First-principles data

Na2PaTi2S6 in C2/m; HSE06; computed bandgap energy 0.78 eV
BaSrCa2Pt in P4/mmm; r²SCAN; electric field gradient (EFG) Vzz at platinum nuclei 8.61 ×10²¹ V/m²; EFG asymmetry parameter η at the Pt site 0.00
Na2CeCrSe4 in P2/m; r²SCAN; ρλ along the worst axis 171 ×10⁻¹⁶ Ω m²; spin polarization of the current 100 %
ZnTe in P6422, holes; r2SCAN + spin-orbit coupling (remark: The undoped crystal's own electrons and holes change the coefficient by 10 μV/K or more up to 10¹⁸ per cm³ at 900 K, and the second set's often at heavier doping and lower temperature too. Those values hang on the gap, and on giving electrons and holes the same relaxation time. r2SCAN usually makes a gap too narrow. HSE06 gives these bands a gap of 1.28 eV); Seebeck coefficient at 300 K and a carrier concentration of 1e+21 cm⁻³ 19 μV K⁻¹
kyawthuite (BiSbO4) in C2/c, W on Sb's site; DD-RSH-CAM; donor level (1+/0) below Ec 1.28 eV; acceptor level (0/1−) below Ec 0.45 eV; double acceptor level (1−/2−) above Ev 4.93 eV; double acceptor level (1−/2−) below Ec 0.13 eV
ScRhSi2 in Pnma, n-type carriers; HSE06 + spin-orbit coupling; Seebeck coefficient at 900 K and a carrier concentration of 1e+18 cm⁻³ 7 μV K⁻¹; Seebeck coefficient at 900 K and a carrier concentration of 1e+19 cm⁻³ 7 μV K⁻¹; Seebeck coefficient at 900 K and a carrier concentration of 1e+20 cm⁻³ 7 μV K⁻¹
CuIn5 in I4/mcm; r²SCAN; convex hull distance ΔE_hull 63 meV atom⁻¹
Sc6GeS4 in Cmcm; r²SCAN; universal anisotropy index A^U 0.63
Ti4AuGeC2 in P-6m2, gold-197 Mössbauer spectra; r²SCAN; quadrupolar splitting for Au -3.76 mm/s; electric field gradient (EFG) Vzz at gold nuclei -35.5 ×10²¹ V/m²; EFG asymmetry parameter η at the Au site 0.00
CdAl4P4Se in R3m, valence-band holes; HSE06 + spin-orbit coupling; maximum PF/τ at 300 K 3.7 ×10¹⁰ W/(m K² s)
Ti3VS6 in P-31c; r2SCAN + spin-orbit coupling; magnetocrystalline anisotropy constant 0.0041 MJ/m³; magnetic anisotropy energy (MAE) 0.0045 meV per magnetic atom
MgSi2B12 in Pnma, electrons; r2SCAN + spin-orbit coupling; largest ratio of power factor to scattering time at 600 K with a thermopower of at least 100 μV/K in magnitude 21 ×10¹⁰ W/(m K² s)
melilite-type K2CoV2O7, at a temperature of 300 K; r2SCAN+U; phonon thermal conductivity along the a axis 1.5 W/m-K; lattice thermal conductivity along the b axis 1.5 W/m-K; κL along c 0.69 W/m-K
Mn2Ga2Ge in C2/m; r2SCAN + spin-orbit coupling; orbital magnetic moment of manganese with spins along [0.02 0 1] 0.019 μB; m_orb(Mn) for M ∥ b 0.013 μB
rhombohedral LaAlO3 in R-3c, Sr on La's site next to a vacancy of Al; HSE06 (remark: a level of Sr_La–v_Al may be missing); metastable double acceptor level (1−/2−) above Ev 1.47 eV; metastable double acceptor level (1−/2−) below Ec 4.00 eV; metastable triple acceptor level (2−/3−) above Ev 1.37 eV; metastable triple acceptor level (2−/3−) below Ec 4.10 eV; metastable transition level (3−/4−) above Ev 1.07 eV; metastable transition level (3−/4−) below Ec 4.39 eV
RbVOBr4 in C2; r2SCAN+rVV10 shifted to the HSE06 gap; direct optical absorption coefficient α at λ = 589 nm 4.6 per μm
Ni2Ir in Cmcm; r2SCAN + spin-orbit coupling; orbital moment per Ir atom (M ∥ a) 0.085 μB; m_orb(Ir) for M ∥ b 0.078 μB
Sr3LuIrO6 in R-3c, iridium-193 Mössbauer spectra; r²SCAN; quadrupolar splitting for Ir 0.66 mm/s; electric field gradient (EFG) Vzz at iridium nuclei 4.31 ×10²¹ V/m²; EFG asymmetry parameter η at the Ir site 0.00
Rb2TlHgCl5 in Cmcm; r2SCAN+rVV10; electric field gradient (EFG) Vzz at mercury nuclei 10.2 ×10²¹ V/m²; EFG asymmetry parameter η at the Hg site 0.63; magnitude of e²qQ/h at the Hg site 95.1 MHz; highest ν_NQR(Hg) 50.6 MHz
Rb2LiHg3F12 in R-3; r2SCAN shifted to the HSE06 gap; n∞ 1.73; optical permittivity ε_opt 3.01; refractive index at 589 nm 1.81; long-wavelength refractive-index anisotropy 0.087; Δn(589 nm) 0.103; photon energy hν at the 1 per micron onset of direct absorption 3.28 eV
MgTaV2O6 in P1; r2SCAN+U; root-mean-square displacement of magnesium atoms along a at 298 K 0.070 Å; RMS atomic displacement (Mg, b axis, 298 K) 0.070 Å; root-mean-square displacement of magnesium along the c axis at 298 K 0.073 Å; root-mean-square displacement of tantalum atoms along a at 298 K 0.059 Å; RMS atomic displacement (Ta, b axis, 298 K) 0.060 Å; root-mean-square displacement of tantalum along the c axis at 298 K 0.056 Å
HfNi2Ir in P4/mmm; r²SCAN; electric field gradient (EFG) Vzz at hafnium nuclei 8.72 ×10²¹ V/m²; magnitude of e²qQ/h at the Hf site 711 MHz; highest ν_NQR(Hf) 152 MHz
MgCm2IrO6 in P2_1/c; r²SCAN; magnitude of e²qQ/h at the Ir site 488 MHz; highest ν_NQR(Ir) 247 MHz
Cs3NdBi2Te6 in C2/m; r2SCAN+rVV10 (remark: 4f levels left out); computed band-gap energy (incl. SOC) 1.34 eV; computed smallest direct gap including spin–orbit coupling (SOC) 1.48 eV